DFT results

Sn$_{2}$PtS$_{2}$Se$_{4}$ (P3m1, No. 156) | HSE06 | theoretical largest energy gap near the Fermi level 0.760 eV | theoretical highest occupied to lowest unoccupied eigenvalue gap 0.760 eV
TiMo5PtAl (Pmm2), neutral Ti-on-Al antisite, 32-atom cell, from the pure elements | PBEsol | defect formation energy 0.39 eV
TiPt2Ga (Pmmn), neutral Ga-on-Ti antisite, 32-atom cell | optPBE-vdW | mean density of states in a window of roughly ±0.4 eV centred on E$_{F}$ 0.568 states/eV per atom
CaCdI$_{4}$ (C2/m, No. 12) | HSE06+D3(BJ) | theoretical largest energy gap near the Fermi level 3.326 eV | theoretical highest occupied to lowest unoccupied eigenvalue gap 3.326 eV
CaZn$_{2}$GaAl (I-4m2, No. 119), In-for-Zn substitution, substitution level 1/10 | BEEF-vdW (remark: doubtful: it includes the strain energy of another functional's geometry) | substitution energy 0.41 eV
15R-zinc monosulfide (R3m, No. 160), C-for-S substitution (site 4 of 5), C doping level: 5% | LDA | theoretical largest energy gap near the Fermi level 2.202 eV | theoretical highest occupied to lowest unoccupied eigenvalue gap 0.000 eV; vs expt.: ZnS (sphalerite, F-43m): band gap 3.8 eV (p-type)
Sr2MgRhO6 (I4/m), (100) surface, 11.0 Å film | HSE06 (remark: not the ground state; doubtful: it includes the strain energy of another functional's geometry) | surface energy per unit area 1.03 J/m^2
TaCuGe2 (P4/nmm), neutral B interstitial, 32-atom cell, from the pure elements | PBEsol | defect formation energy 2.31 eV
lead oxymolybdate (I4mm, No. 107) | HSE06 | onset of the high-absorption region (α ≥ 10/μm) 3.480 eV | spectral reflectance at 589 nm 15.78 % | index of refraction at 589 nm 2.318 | 589 nm extinction coefficient 0.000 | index of refraction at 193 nm 2.550 | 193 nm extinction coefficient 1.279; vs expt.: Pb2MoO5 (C2/m): refractive index 2.18 (single crystal, at 633 nm)
Zr$_{2}$Ni$_{2}$Ag (P4/mbm, No. 127) | r²SCAN | length of lattice vector a 7.097 Å | c lattice constant 3.269 Å | D$_{calc}$ 8.223 g/cc | avg. NN distance r$_{NN}$ 2.614 Å | minimum nearest-neighbour distance 2.509 Å
BaYAgS2Se (Cmcm) | DD-RSH-CAM | theoretical largest energy gap near the Fermi level 2.861 eV | theoretical highest occupied to lowest unoccupied eigenvalue gap 2.861 eV
(11-20)-oriented KBiSSe surface (R3m, No. 160), 10.4 Å thick film | rMS-RPBEl | VBM depth below vacuum 4.36 eV
(010)-oriented CsAuTe$_{2}$Se surface (C2/c, No. 15), 13.2 Å thick film | EV93 | VBM depth below vacuum 3.65 eV
Y2GeO5 (C2/c), Cu substituting for Ge, 1 in 4 | HSE06 | theoretical largest energy gap near the Fermi level 3.357 eV | theoretical highest occupied to lowest unoccupied eigenvalue gap 1.984 eV | total spin magnetic moment of the cell 3 Bohr magnetons | max. atomic spin moment m$_{s}$ 1.045 Bohr magnetons
La6ZnIn5 (Cmmm) | HSE06 | mean density of states in a window of roughly ±0.4 eV centred on E$_{F}$ 0.489 states/eV per atom
La$_{4}$PdSeSO (P-1, No. 2) | mBEEF (remark: doubtful: it includes the strain energy of another functional's geometry) | energy of mixing ΔE$_{mix}$ (reference states: La$_{4}$PdSeS$_{2}$ and La$_{4}$PdSeO$_{2}$, both in space group P2/m) 44.49 meV per atom
AgHS (Aem2, No. 39), two-dimensional (2D) nanosheet, thickness of 4 layers | HISS | theoretical smallest valence-to-conduction band gap at the same k-point 3.317 eV | harmonic mean of the directional hole effective masses 0.392 m_0
Fe$_{5}$B$_{2}$Si (I4/mcm, No. 140), Be-for-Si substitution, substitution level 1/4 | HSE06 | mean density of states in a window of roughly ±0.4 eV centred on E$_{F}$ 0.253 states/eV per atom | spin polarisation in the vicinity of the Fermi level -25.92 % | total spin magnetic moment of the cell 51.3 Bohr magnetons | max. atomic spin moment m$_{s}$ 2.874 Bohr magnetons
molybdenum iron boride (P4/mbm, No. 127), Ni-for-Fe substitution, substitution level 1/6 | PBEsol | mean density of states in a window of roughly ±0.4 eV centred on E$_{F}$ 0.542 states/eV per atom | spin polarisation in the vicinity of the Fermi level -23.06 % | total spin magnetic moment of the cell 8.658 Bohr magnetons | max. atomic spin moment m$_{s}$ 1.642 Bohr magnetons
InGaBi2 (I-42d), (110) surface, 6.9 Å film | BEEF-vdW | VBM depth below vacuum 4.41 eV
La$_{2}$PdO$_{2}$ (I4/mmm, No. 139), Gd-for-La substitution, substitution level 1/10 | HISS | theoretical highest occupied to lowest unoccupied eigenvalue gap 0.000 eV
V$_{5}$GaGe$_{2}$ (I4/mcm, No. 140) | r²SCAN | length of lattice vector a 9.549 Å | c lattice constant 4.785 Å | D$_{calc}$ 7.151 g/cc | avg. NN distance r$_{NN}$ 2.483 Å | minimum nearest-neighbour distance 2.392 Å
(100)-oriented CsNaPo surface (P4/nmm, No. 129), 5.4 Å thick film | HSE06 | theoretical bandgap energy 2.03 eV
(110)-oriented TiPtAu surface (I4mm, No. 107), 4.7 Å thick film | r2SCAN+SOC | mean density of states in a window of roughly ±0.2 eV centred on E$_{F}$ 0.759 states/eV per atom